Computed values

Within derived from ABINIT (r2SCAN) and from the RPA on formation and cohesion (on r2SCAN's orbitals), indium bismuthide (InBi) (P6₃mc, no. 186) is found to have a ΔE_f(RPA) − ΔE_f(DFT) of 0.09 eV/atom.

SrCuF₆ (P1̄, no. 2) was studied in derived from our DFT code (r2SCAN) and from the RPA on formation and cohesion (on r2SCAN's orbitals), where its ΔE_f(RPA) − ΔE_f(DFT) equals 0.22 eV/atom.

Within derived from our DFT code (r2SCAN) and from the RPA on formation and cohesion (on r2SCAN's orbitals), marcasite iron ditelluride is found to have a ΔE_f(RPA) − ΔE_f(DFT) of -0.17 eV/atom.

Within derived from VASP (r2SCAN) and from the RPA on formation and cohesion (on r2SCAN's orbitals), InMoF₆ (R3̄, no. 148) is found to have a ΔE_f(RPA) − ΔE_f(DFT) of 0.20 eV/atom.